{"compound": "zircon-type LaVO4", "system": "Pt substitutional on vanadium (Pt_V), doped with 12.5% platinum", "method": "DFT-PBEsol", "total spin moment per cell [μB]": 1, "maximum site-projected spin moment [μB]": 0.321}